We ran BEEF-vdW on rev-vdW-DF2 geometries on an ordered monolayer of the sulfonic acid C12H26O3S (R-SO3H → RSO3* + ½ H2, R = dodecyl) on bare Ag(111) (4.63 molecules per nm², 1 per cell) (remark: not checked against measurements) and found that its ΔE_rxn per molecule (vs uncoated surface + gas, negative if favourable) is -1.23 eV and its work function Φ of the uncoated substrate is 4.65 eV.